Simulation summary

Compound & Case & Functional & Remark & Work function [eV] \\
\hline
ordered PtS0.75Se1.25 & Se-site N (site 4 of 5) in a sheet, doped with 20% nitrogen & PBEsol & doubtful & 5.04 \\